Simulation summary

1. Fe3TiHf2 (space group P4/mmm): DFT-r2SCAN magnetic moment per atom 0.04 μB/atom